Relaxed structures from a DFT study of these cases:
- a regular Si-Si bond with added 2 H near the interface of SiO2 on Si0.5Ge0.5(001) strained to Si
- a regular Si-Si bond near the interface of SiO2 on Si0.5Ge0.5(001) strained to Si

They can include metastable forms and reference structures, such as a clean host or a free molecule. Learned potentials proposed many of the starting structures, and made any amorphous part.

A periodic cell (Ge44H8O69Si89), relaxed in r2SCAN:
210
Lattice="10.8886 0 0 0 10.8886 0 0.5626 0.159 30.5215" pbc="T T T"
O 2.867 8.178 0.127
O 8.384 2.686 0.258
Si 4.418 4.152 0.649
Si 1.692 7.106 0.579
Si 3.938 9.341 0.615
Si 1.321 1.278 0.711
Si 9.151 9.12 0.748
Si 7.295 1.56 0.777
Si 9.445 3.809 0.842
Si 7.511 7.37 0.756
Si 2.806 5.412 1.856
Ge 5.629 8.255 1.931
Si 2.819 0.013 1.989
Si 8.318 5.52 1.997
Ge 0.151 8.251 1.965
Ge 5.739 2.815 2.067
Si 8.298 10.839 2.119
Ge 0.116 2.672 2.175
Ge 4.216 6.785 3.289
Ge 4.229 1.402 3.355
Si 1.547 4.111 3.393
Ge 9.725 6.811 3.425
Si 1.508 9.576 3.42
Si 7.038 4.183 3.477
Si 6.891 9.572 3.477
Ge 9.639 1.291 3.551
Si 2.894 8.197 4.728
Si 2.904 2.786 4.777
Si 8.342 2.788 4.85
Ge 0.187 5.421 4.848
Ge 5.568 5.461 4.819
Si 8.321 8.214 4.787
Ge 5.547 0.029 4.864
Ge 0.169 10.838 4.914
Ge 1.57 1.406 6.214
Ge 6.983 1.417 6.234
Si 4.212 4.106 6.219
Ge 1.588 6.843 6.202
Ge 6.988 6.844 6.21
Si 4.174 9.527 6.208
Si 9.683 4.088 6.252
Si 9.638 9.514 6.25
Ge 5.606 2.8 7.637
Si 2.892 5.446 7.621
Si 8.317 5.431 7.606
Ge 0.171 8.201 7.622
Ge 5.597 8.233 7.622
Si 2.86 10.874 7.612
Si 8.322 10.893 7.622
Ge 0.183 2.766 7.653
Ge 4.208 1.377 8.989
Si 1.568 4.112 9.031
Si 7.003 4.117 9.044
Ge 4.225 6.823 9.045
Ge 9.663 6.805 9.003
Si 1.536 9.549 9.034
Si 6.991 9.566 9.019
Ge 9.663 1.372 9.054
Si 2.912 2.769 10.408
Ge 11.053 5.433 10.412
Si 2.88 8.224 10.436
Si 8.323 8.195 10.387
Ge 5.604 10.91 10.396
Si 8.331 2.781 10.452
Ge 5.63 5.444 10.46
Ge 11.044 10.854 10.465
Ge 1.596 1.377 11.812
Ge 6.955 1.402 11.842
Si 4.238 4.09 11.834
Si 9.677 4.136 11.834
Ge 1.538 6.816 11.834
Si 9.62 9.496 11.822
Si 4.252 9.572 11.795
Ge 7.029 6.842 11.866
Ge 11.095 2.794 13.164
Si 2.92 5.438 13.21
Ge 10.984 8.156 13.246
Ge 5.625 8.269 13.219
Si 8.252 10.824 13.182
Si 2.972 10.907 13.217
Ge 5.604 2.807 13.307
Si 8.378 5.469 13.289
Ge 9.642 1.365 14.419
Si 1.601 9.508 14.474
Si 1.597 4.094 14.587
Ge 4.256 6.861 14.598
Ge 4.25 1.382 14.741
Si 7.034 4.155 14.685
Si 6.961 9.548 14.716
Ge 9.645 6.821 14.829
Si 10.891 10.679 15.606
Si 8.362 2.673 15.928
H 9.916 9.585 15.851
Si 2.782 8.152 15.963
Si 2.964 2.873 16.087
Ge 11.123 5.336 16.075
Ge 5.724 5.603 16.052
Si 8.186 8.2 16.218
Ge 5.628 10.884 16.191
O 0.424 0.343 17.072
Si 10.07 3.55 17.228
Si 4.165 4.462 17.288
Si 3.936 9.608 17.334
Si 7.335 1.189 17.417
O 2.164 2.207 17.371
Si 1.811 6.514 17.384
Si 0.64 1.793 17.75
O 3.036 5.526 17.844
Ge 6.749 7.051 17.755
O 8.52 0.152 17.916
H 3.008 10.58 17.971
Si 8.786 9.431 18.098
O 4.977 3.89 18.58
H 9.63 3.986 18.568
O 6.82 2.006 18.731
O 10.255 8.966 18.658
O 1.143 7.045 18.771
Si 5.198 8.503 18.902
H 7.905 9.018 19.217
O 0.483 1.517 19.316
Si 6.279 3.381 19.387
O 9.525 6.457 19.401
O 7.496 4.462 19.458
Si 10.689 7.607 19.46
Si 7.952 6.029 19.637
O 5.764 9.812 19.748
O 4.601 7.492 20.055
Si 10.915 1.211 20.809
O 5.757 3.086 20.872
O 9.298 1.049 20.995
O 11.057 8.029 20.978
O 7.733 6.357 21.23
Si 5.568 10.342 21.271
O 0.683 10.682 21.269
O 4.629 0.755 21.381
O 3.179 2.893 21.578
O 0.531 2.47 21.658
Si 4.478 7.613 21.671
Si 4.668 2.322 21.782
O 7.015 10.746 21.846
Si 10.934 9.341 21.919
Si 8.566 0.13 22.125
O 1.528 4.863 22.115
O 2.971 7.186 22.062
O 4.848 9.139 22.095
O 9.347 9.598 22.168
Si 1.77 3.251 22.312
O 5.489 6.626 22.445
Si 7.001 6.11 22.661
Si 2.311 6.005 22.946
O 7.011 4.545 23.102
O 5.206 2.552 23.296
O 0.799 9.084 23.317
O 8.729 0.874 23.541
O 3.515 5.215 23.685
O 1.743 2.748 23.84
O 7.662 6.966 23.873
Si 6.246 3.508 24.096
O 1.374 6.644 24.09
H 2.243 3.216 24.516
Si 0.653 8.022 24.522
O 9.996 7.702 24.754
O 7.264 2.561 24.914
Si 8.13 1.198 24.996
O 5.432 4.384 25.192
Si 4.003 5.124 25.211
Si 8.551 7.203 25.205
O 7.213 10.822 25.466
O 4.113 6.594 25.85
O 2.854 4.213 25.91
O 1.289 8.619 25.865
O 9.386 1.454 25.984
O 8.685 5.798 26.018
O 7.951 8.359 26.179
O 5.444 8.876 26.256
H 2.827 10.577 26.336
Si 6.905 9.568 26.451
O 0.803 2.715 26.712
Si 4.571 7.689 26.951
Si 2.145 9.44 26.962
Si 10.188 2.246 27.138
Si 2.088 3.572 27.18
O 9.366 3.609 27.479
Si 8.983 5.188 27.489
O 3.254 8.399 27.571
O 3.159 2.607 27.906
O 5.305 4.19 27.944
O 6.97 10.178 27.958
O 1.685 4.796 28.142
O 10.222 6.034 28.144
O 5.445 6.873 28.056
O 1.145 9.996 28.108
O 5.453 1.482 28.245
O 10.35 1.192 28.365
O 7.636 5.366 28.363
Si 4.624 2.836 28.546
Si 6.051 5.477 28.622
Si 6.198 0.251 29.006
Si 0.599 5.564 29.053
Si 11.031 10.794 29.092
O 9.928 9.761 29.691
O 1.393 6.772 29.78
H 7.782 7.296 29.846
O 5.106 10.243 29.804
O 7.269 0.926 30
O 4.495 3.121 30.136
O 10.902 4.51 30.117
H 2.458 2.327 30.227
O 5.781 5.405 30.226
O 0.928 0.387 30.415

A periodic cell (Ge44H8O69Si89), relaxed in r2SCAN:
210
Lattice="10.8886 0 0 0 10.8886 0 0.5626 0.159 30.5215" pbc="T T T"
O 2.867 8.179 0.125
O 8.384 2.687 0.256
Si 4.418 4.152 0.647
Si 1.692 7.107 0.577
Si 3.939 9.341 0.613
Si 1.321 1.279 0.709
Si 9.151 9.121 0.745
Si 7.295 1.56 0.775
Si 9.446 3.81 0.839
Si 7.511 7.371 0.754
Si 2.807 5.413 1.854
Ge 5.629 8.255 1.928
Si 2.82 0.014 1.987
Si 8.318 5.521 1.995
Ge 0.152 8.252 1.963
Ge 5.74 2.816 2.065
Si 8.299 10.84 2.117
Ge 0.116 2.673 2.173
Ge 4.217 6.786 3.287
Ge 4.229 1.403 3.353
Si 1.547 4.112 3.391
Ge 9.725 6.812 3.423
Si 1.508 9.577 3.417
Ge 9.639 1.292 3.549
Si 7.038 4.184 3.475
Si 6.892 9.573 3.475
Si 2.895 8.198 4.726
Si 2.904 2.787 4.775
Si 8.342 2.789 4.848
Ge 0.187 5.422 4.846
Ge 5.568 5.462 4.816
Si 8.321 8.215 4.785
Ge 5.548 0.029 4.862
Ge 0.17 10.838 4.912
Ge 1.571 1.407 6.212
Ge 6.984 1.418 6.232
Si 4.212 4.107 6.217
Si 9.683 4.089 6.25
Ge 1.589 6.844 6.2
Ge 6.988 6.845 6.208
Si 4.174 9.528 6.206
Si 9.638 9.515 6.248
Ge 5.606 2.801 7.635
Si 2.892 5.447 7.619
Si 8.317 5.433 7.604
Ge 0.171 8.202 7.62
Ge 5.598 8.233 7.62
Si 2.86 10.874 7.61
Si 8.323 10.893 7.619
Ge 0.183 2.766 7.651
Ge 4.209 1.378 8.987
Si 1.569 4.113 9.029
Si 7.003 4.118 9.042
Ge 4.225 6.824 9.043
Ge 9.664 6.806 9.001
Si 1.536 9.55 9.032
Si 6.992 9.567 9.017
Ge 9.663 1.372 9.052
Si 2.912 2.77 10.406
Si 8.331 2.782 10.45
Ge 11.054 5.434 10.41
Si 2.88 8.225 10.434
Si 8.323 8.196 10.385
Ge 5.605 10.911 10.393
Ge 5.631 5.445 10.458
Ge 11.044 10.854 10.463
Ge 1.597 1.378 11.81
Ge 6.955 1.403 11.841
Si 4.239 4.091 11.832
Si 9.678 4.137 11.832
Ge 1.538 6.817 11.832
Si 9.621 9.497 11.82
Si 4.252 9.573 11.793
Ge 7.03 6.844 11.864
Ge 11.095 2.795 13.162
Si 2.921 5.439 13.208
Ge 10.985 8.157 13.243
Ge 5.625 8.27 13.217
Si 8.253 10.824 13.18
Si 2.973 10.908 13.215
Ge 5.605 2.808 13.305
Si 8.379 5.47 13.286
Ge 9.641 1.367 14.417
Si 1.601 9.51 14.472
Si 1.597 4.094 14.585
Ge 4.256 6.862 14.597
Ge 4.25 1.383 14.739
Si 7.034 4.157 14.683
Si 6.961 9.549 14.714
Ge 9.646 6.822 14.827
Si 10.892 10.681 15.605
Si 8.363 2.675 15.925
H 9.918 9.585 15.85
Si 2.782 8.154 15.962
Si 2.965 2.875 16.085
Ge 11.124 5.337 16.073
Ge 5.726 5.605 16.05
Si 8.186 8.2 16.216
Ge 5.629 10.884 16.19
O 0.427 0.345 17.07
Si 10.07 3.551 17.226
Si 4.167 4.463 17.285
Si 3.936 9.61 17.333
Si 7.337 1.19 17.415
O 2.164 2.211 17.371
Si 1.813 6.515 17.382
Si 0.641 1.795 17.748
O 3.038 5.527 17.842
Ge 6.751 7.052 17.753
O 8.523 0.154 17.911
H 3.009 10.582 17.971
Si 8.787 9.433 18.096
O 4.979 3.889 18.576
H 9.63 3.988 18.565
O 6.822 2.006 18.73
O 10.256 8.966 18.656
O 1.144 7.046 18.769
Si 5.198 8.504 18.9
H 7.905 9.021 19.214
O 0.485 1.519 19.315
Si 6.28 3.381 19.384
O 9.526 6.458 19.399
O 7.497 4.462 19.456
Si 10.69 7.608 19.457
Si 7.953 6.03 19.635
O 5.765 9.813 19.746
O 4.6 7.494 20.052
Si 10.915 1.212 20.807
O 5.758 3.087 20.869
O 9.298 1.05 20.992
O 11.057 8.029 20.976
O 7.734 6.358 21.227
Si 5.567 10.343 21.268
O 0.683 10.682 21.266
O 4.629 0.756 21.379
O 3.179 2.895 21.573
O 0.53 2.47 21.659
Si 4.478 7.614 21.668
Si 4.668 2.323 21.779
O 7.015 10.748 21.844
Si 10.934 9.342 21.917
Si 8.566 0.13 22.122
O 1.526 4.862 22.115
O 2.971 7.186 22.059
O 4.847 9.14 22.092
O 9.347 9.599 22.165
Si 1.771 3.251 22.311
O 5.489 6.627 22.441
Si 7.001 6.111 22.659
Si 2.311 6.006 22.945
O 7.011 4.546 23.1
O 5.205 2.554 23.293
O 0.8 9.085 23.314
O 8.729 0.874 23.539
O 3.516 5.216 23.682
O 1.748 2.746 23.838
O 7.66 6.967 23.871
Si 6.245 3.508 24.093
O 1.376 6.646 24.089
H 2.248 3.214 24.514
Si 0.653 8.024 24.52
O 9.996 7.702 24.749
O 7.264 2.562 24.91
Si 8.13 1.199 24.993
O 5.433 4.384 25.19
Si 4.004 5.124 25.209
Si 8.552 7.204 25.202
O 7.213 10.823 25.463
O 4.114 6.595 25.847
O 2.855 4.214 25.908
O 1.286 8.621 25.863
O 9.386 1.455 25.981
O 8.685 5.799 26.015
O 7.952 8.361 26.176
O 5.444 8.876 26.254
H 2.828 10.577 26.333
Si 6.905 9.569 26.448
O 0.803 2.716 26.709
Si 4.571 7.69 26.948
Si 2.145 9.441 26.959
Si 10.188 2.247 27.135
Si 2.088 3.572 27.177
O 9.366 3.61 27.477
Si 8.983 5.189 27.486
O 3.253 8.4 27.568
O 3.159 2.607 27.904
O 5.305 4.191 27.942
O 6.971 10.179 27.955
O 1.685 4.796 28.14
O 10.223 6.035 28.142
O 5.445 6.873 28.055
O 1.146 9.998 28.106
O 5.453 1.483 28.243
O 10.35 1.193 28.363
O 7.636 5.367 28.36
Si 4.623 2.837 28.544
Si 6.051 5.477 28.62
Si 6.198 0.252 29.003
Si 0.599 5.564 29.051
Si 11.032 10.796 29.09
O 9.928 9.762 29.688
O 1.393 6.773 29.778
H 7.781 7.298 29.844
O 5.107 10.243 29.802
O 7.269 0.927 29.998
O 4.494 3.122 30.134
O 10.902 4.511 30.114
H 2.457 2.328 30.224
O 5.782 5.405 30.224
O 0.927 0.389 30.414

A periodic cell (Ge44H8O69Si89), relaxed in r2SCAN:
210
Lattice="10.8886 0 0 0 10.8886 0 0.5626 0.159 30.5215" pbc="T T T"
O 2.865 8.175 0.126
O 8.38 2.681 0.245
Si 4.407 4.14 0.629
Si 1.696 7.096 0.577
Si 3.94 9.333 0.617
Si 1.323 1.26 0.703
Si 9.147 9.106 0.746
Si 7.293 1.548 0.758
Si 9.444 3.798 0.838
Si 7.5 7.363 0.754
Si 2.805 5.404 1.853
Ge 5.622 8.248 1.936
Si 2.821 0.012 1.991
Ge 5.731 2.806 2.049
Si 8.31 5.513 1.991
Ge 0.146 8.24 1.961
Si 8.29 10.832 2.11
Ge 0.108 2.655 2.168
Ge 4.202 6.785 3.293
Ge 4.219 1.408 3.356
Si 1.533 4.108 3.387
Ge 9.711 6.811 3.424
Si 1.493 9.579 3.416
Ge 9.62 1.291 3.549
Si 7.019 4.182 3.467
Si 6.88 9.575 3.476
Si 2.877 8.203 4.729
Si 2.889 2.794 4.78
Si 8.323 2.793 4.847
Ge 0.172 5.422 4.845
Ge 5.554 5.462 4.82
Si 8.308 8.219 4.787
Ge 5.535 0.034 4.864
Ge 0.15 10.841 4.912
Ge 1.547 1.415 6.213
Ge 6.961 1.429 6.237
Si 4.19 4.12 6.226
Ge 1.565 6.854 6.203
Ge 6.97 6.854 6.211
Si 4.154 9.539 6.209
Si 9.662 4.098 6.25
Si 9.613 9.527 6.255
Ge 5.584 2.813 7.642
Si 8.297 5.444 7.61
Si 2.867 5.464 7.63
Ge 0.151 8.221 7.624
Ge 5.577 8.246 7.623
Si 2.84 10.891 7.615
Si 8.291 10.906 7.63
Ge 0.159 2.777 7.655
Ge 4.174 1.406 8.998
Si 1.538 4.13 9.037
Ge 9.636 6.832 9.001
Si 1.514 9.571 9.04
Si 6.946 9.593 9.035
Ge 9.63 1.391 9.056
Si 6.977 4.134 9.052
Ge 4.201 6.849 9.052
Si 2.884 2.8 10.427
Ge 11.027 5.463 10.41
Si 8.286 8.217 10.385
Si 2.865 8.258 10.449
Ge 5.55 10.94 10.422
Si 8.3 2.799 10.464
Ge 5.595 5.458 10.466
Ge 11.021 10.886 10.464
Ge 1.557 1.415 11.827
Si 9.643 4.175 11.83
Ge 1.546 6.823 11.829
Si 9.597 9.519 11.803
Ge 6.903 1.438 11.863
Si 4.21 4.118 11.867
Ge 6.98 6.871 11.863
Si 4.187 9.628 11.851
Ge 11.085 2.873 13.165
Ge 10.967 8.155 13.191
Ge 5.58 8.297 13.227
Si 8.219 10.841 13.157
Si 2.914 5.477 13.264
Si 8.312 5.481 13.279
Si 2.873 10.952 13.294
Ge 5.549 2.834 13.363
Ge 9.578 1.443 14.34
Si 1.458 9.52 14.508
Si 1.588 4.135 14.646
Si 6.96 4.228 14.735
Ge 9.646 6.821 14.744
Ge 4.225 6.934 14.674
Si 6.956 9.553 14.694
Ge 4.162 1.442 14.827
Si 10.899 10.916 15.613
Si 8.324 2.717 15.896
Si 2.723 8.246 16.024
Ge 11.086 5.398 16.088
Si 8.338 8.26 16.141
Ge 5.602 10.89 16.148
Si 3.002 3.052 16.225
Ge 5.78 5.773 16.169
O 1.058 0.917 16.526
Si 10.033 3.589 17.207
Si 9.521 9.962 17.16
Si 7.278 1.205 17.344
Si 4.15 4.693 17.406
Si 1.696 6.647 17.436
Si 4.041 9.577 17.4
Si 0.782 2.002 17.697
O 2.263 2.683 17.699
O 8.431 0.14 17.84
Ge 7.091 7.11 17.828
O 2.959 5.715 17.959
H 10.581 9.658 18.136
H 3.202 10.528 18.189
H 9.547 3.93 18.55
O 6.68 2.009 18.634
O 4.924 4.04 18.69
O 0.849 7.28 18.702
Si 5.437 8.473 18.901
O 0.378 1.22 19.058
Si 6.214 3.362 19.385
O 7.48 4.365 19.504
O 9.267 8.369 19.482
Si 8.083 5.856 19.729
O 9.737 5.908 19.742
Si 10.523 7.337 19.77
O 6.002 9.764 19.778
O 4.791 7.45 20.028
H 8.998 8.897 20.245
Si 10.951 1.12 20.63
O 5.769 2.996 20.876
O 9.353 1.024 20.969
O 11.161 7.892 21.165
O 0.723 10.611 21.181
O 0.644 2.453 21.302
O 7.741 6.3 21.272
Si 5.669 10.298 21.275
O 4.664 0.666 21.357
O 3.22 2.824 21.598
Si 4.572 7.561 21.632
Si 4.694 2.227 21.785
O 1.576 4.862 21.947
Si 11.009 9.313 21.949
O 7.074 10.768 21.913
O 3.041 7.16 21.962
Si 8.636 0.138 22.131
O 4.954 9.079 22.077
O 9.397 9.58 22.104
Si 1.757 3.242 22.154
O 5.5 6.551 22.475
Si 7.01 6.038 22.696
Si 2.333 5.992 22.83
O 7.019 4.469 23.121
O 5.235 2.44 23.299
O 0.816 9.167 23.391
O 8.834 0.852 23.557
O 3.482 5.174 23.626
O 1.508 2.778 23.678
O 1.372 6.652 23.943
O 7.658 6.904 23.904
Si 6.242 3.427 24.099
H 1.974 3.216 24.398
Si 0.666 7.992 24.5
O 10.005 7.659 24.7
O 7.277 2.498 24.919
Si 8.167 1.15 24.996
O 5.383 4.304 25.158
Si 3.968 5.076 25.153
Si 8.578 7.158 25.211
O 7.258 10.756 25.427
O 2.795 4.192 25.847
O 4.111 6.544 25.802
O 1.294 8.483 25.887
O 9.392 1.408 26.017
O 8.728 5.756 26.022
O 7.993 8.317 26.192
O 5.477 8.815 26.202
H 2.783 10.501 26.268
Si 6.928 9.52 26.431
O 0.808 2.679 26.687
Si 4.591 7.638 26.9
Si 2.145 9.367 26.945
Si 2.087 3.549 27.148
Si 10.205 2.212 27.152
O 9.39 3.576 27.499
Si 9.008 5.156 27.5
O 3.292 8.363 27.542
O 3.177 2.593 27.855
O 5.338 4.152 27.92
O 6.958 10.15 27.93
O 5.468 6.828 28.005
O 1.69 4.76 28.129
O 10.24 6.013 28.149
O 1.155 9.938 28.092
O 5.45 1.453 28.234
O 10.394 1.164 28.377
O 7.657 5.339 28.364
Si 4.63 2.815 28.523
Si 6.068 5.444 28.602
Si 6.203 0.226 28.991
Si 0.62 5.539 29.052
Si 11.06 10.749 29.089
O 9.939 9.736 29.686
O 1.419 6.75 29.767
H 7.76 7.297 29.843
O 5.119 10.224 29.805
O 7.283 0.91 29.972
O 4.478 3.115 30.11
O 10.918 4.496 30.122
H 2.437 2.316 30.21
O 5.772 5.39 30.201
O 0.971 0.331 30.407

A periodic cell (Ge44H8O69Si89), relaxed in r2SCAN:
210
Lattice="10.8886 0 0 0 10.8886 0 0.5626 0.159 30.5215" pbc="T T T"
O 2.857 8.147 0.14
O 8.381 2.656 0.257
Si 1.685 7.076 0.593
Si 3.923 9.312 0.627
Si 1.304 1.226 0.73
Si 4.382 4.133 0.665
Si 7.486 7.33 0.734
Si 9.119 9.083 0.721
Si 7.279 1.541 0.775
Si 9.452 3.771 0.833
Si 2.782 5.383 1.873
Ge 0.115 8.213 1.948
Ge 5.612 8.21 1.92
Si 8.3 5.477 1.969
Si 2.8 10.855 2.005
Ge 5.709 2.775 2.057
Si 8.269 10.795 2.1
Ge 0.11 2.638 2.179
Ge 4.199 6.746 3.285
Ge 4.21 1.356 3.353
Si 1.528 4.072 3.401
Ge 9.698 6.761 3.407
Si 1.474 9.523 3.412
Ge 9.62 1.236 3.528
Si 7.019 4.136 3.453
Si 6.869 9.524 3.465
Si 2.859 8.141 4.715
Si 2.876 2.73 4.772
Si 8.312 2.725 4.821
Ge 0.149 5.369 4.84
Ge 5.542 5.401 4.794
Si 8.284 8.149 4.768
Ge 0.13 10.773 4.901
Ge 5.517 10.857 4.853
Ge 1.534 1.339 6.191
Ge 6.956 1.354 6.213
Si 4.189 4.05 6.198
Si 9.646 4.018 6.228
Ge 1.554 6.785 6.187
Ge 6.951 6.772 6.191
Si 9.596 9.441 6.228
Si 4.137 9.464 6.189
Ge 5.571 2.732 7.611
Ge 11.026 2.685 7.626
Si 8.268 5.345 7.58
Si 2.856 5.378 7.594
Ge 11.01 8.127 7.601
Ge 5.548 8.152 7.594
Si 2.813 10.8 7.588
Si 8.275 10.809 7.595
Ge 4.167 1.306 8.947
Ge 9.623 1.273 9.02
Si 1.533 4.03 8.986
Si 6.967 4.026 9.034
Ge 9.614 6.712 8.966
Ge 4.175 6.753 9.028
Si 1.478 9.48 9.007
Si 6.94 9.475 8.986
Si 8.279 8.104 10.346
Ge 5.537 10.815 10.343
Si 8.282 2.646 10.425
Si 2.862 2.682 10.366
Ge 10.997 5.321 10.357
Ge 5.585 5.365 10.429
Si 2.795 8.143 10.404
Ge 11 10.778 10.459
Si 4.14 9.527 11.742
Ge 6.903 1.246 11.81
Ge 1.553 1.313 11.802
Si 4.19 3.995 11.78
Si 9.664 3.978 11.775
Ge 1.44 6.721 11.782
Ge 6.989 6.76 11.829
Si 9.573 9.392 11.79
Si 2.824 5.334 13.116
Ge 5.525 8.219 13.103
Ge 5.538 2.659 13.223
Ge 11.056 2.68 13.206
Si 8.356 5.304 13.169
Ge 10.896 8.039 13.233
Si 8.187 10.658 13.175
Si 2.885 10.84 13.233
Ge 9.592 1.186 14.415
Ge 4.158 6.772 14.425
Si 6.995 3.99 14.53
Si 1.498 9.412 14.465
Si 1.573 4.048 14.601
Si 6.852 9.379 14.695
Ge 4.204 1.325 14.753
Ge 9.553 6.629 14.768
Ge 5.879 5.7 15.735
Si 10.809 10.532 15.691
Si 8.367 2.601 15.858
Si 7.563 7.444 15.925
Si 2.817 8.115 15.884
Si 3.06 2.962 16.112
Ge 11.134 5.331 16.109
H 9.861 9.48 16.147
Ge 5.644 10.85 16.179
O 0.62 0.403 16.942
Si 10.068 3.503 17.177
Si 4.351 4.662 17.243
Si 3.979 9.547 17.303
Si 7.343 1.203 17.414
O 2.241 2.369 17.436
Si 1.862 6.579 17.369
Si 0.723 1.82 17.706
O 3.145 5.637 17.795
O 8.453 0.093 17.926
H 3.005 10.486 17.924
Ge 7.331 7.786 18.265
H 9.569 3.893 18.512
O 5.137 4.098 18.548
O 6.915 2.155 18.682
O 10.204 8.981 18.734
O 1.264 7.203 18.758
Si 8.68 9.609 18.799
Si 5.29 8.682 18.997
O 0.457 1.412 19.236
Si 6.412 3.539 19.366
O 7.593 4.667 19.451
Si 10.824 7.694 19.532
O 9.789 6.423 19.594
Si 8.179 6.159 19.805
O 5.731 10.061 19.81
O 4.691 7.657 20.13
H 8.451 9.966 20.19
Si 11.005 1.338 20.793
O 5.896 3.202 20.851
O 11.194 8.214 21.026
O 9.404 1.235 21.105
O 0.69 2.696 21.412
O 7.948 6.395 21.403
Si 5.634 10.52 21.364
O 0.786 10.859 21.378
O 4.683 0.918 21.497
O 3.321 3.128 21.516
Si 4.603 7.755 21.747
Si 4.776 2.505 21.785
O 7.098 10.915 21.905
Si 11.044 9.502 22.005
O 1.631 5.056 22.054
Si 8.654 0.291 22.205
Si 1.875 3.441 22.193
O 3.094 7.359 22.159
O 4.991 9.273 22.186
O 9.468 9.777 22.311
O 5.613 6.723 22.465
Si 7.109 6.204 22.775
Si 2.396 6.148 22.966
O 7.114 4.651 23.248
O 5.268 2.735 23.31
O 0.896 9.198 23.401
O 8.746 1.045 23.621
O 1.757 2.863 23.691
O 3.57 5.313 23.706
O 7.711 7.098 23.981
O 1.427 6.735 24.108
Si 6.289 3.621 24.195
H 2.234 3.274 24.42
Si 0.727 8.11 24.58
O 10.073 7.783 24.831
O 7.231 2.622 25.044
Si 8.098 1.256 25.073
Si 3.989 5.174 25.249
O 5.447 4.495 25.268
Si 8.629 7.291 25.296
O 7.187 10.846 25.461
O 2.842 4.199 25.867
O 4.021 6.622 25.943
O 1.378 8.671 25.928
O 9.329 1.443 26.102
O 8.736 5.864 26.074
O 5.491 8.833 26.236
O 8.035 8.443 26.273
H 2.862 10.668 26.417
Si 6.913 9.595 26.465
O 0.783 2.697 26.667
Si 4.583 7.714 26.996
Si 2.201 9.513 27.032
Si 2.054 3.576 27.135
Si 10.188 2.26 27.188
O 9.401 3.644 27.516
Si 8.98 5.213 27.537
O 3.326 8.498 27.649
O 3.11 2.625 27.898
O 5.254 4.197 27.968
O 6.921 10.21 27.963
O 1.62 4.813 28.065
O 5.452 6.88 28.091
O 10.177 6.068 28.249
O 1.176 10.038 28.168
O 5.388 1.489 28.268
O 10.392 1.234 28.433
O 7.604 5.332 28.368
Si 4.563 2.846 28.56
Si 6.026 5.468 28.646
Si 6.15 0.265 29.02
Si 0.592 5.545 29.067
Si 11.019 10.795 29.136
O 9.897 9.741 29.665
O 1.42 6.731 29.782
H 7.743 7.266 29.826
O 5.08 10.242 29.828
O 7.241 0.939 29.988
O 4.415 3.128 30.148
O 10.944 4.453 30.121
H 2.423 2.206 30.18
O 5.762 5.382 30.249
O 0.853 0.327 30.515
